| Compound | Symmetry | Theory | Remark | Ce2Pt2In–Ce2Cu2In mixing energy (P4/mbm endmembers as reference) [meV atom⁻¹] |
|---|---|---|---|---|
| Ce4Cu3PtIn2 | Amm2 | HSE06 hybrid DFT | doubtful: it includes the strain energy of another functional's geometry | -18.30 |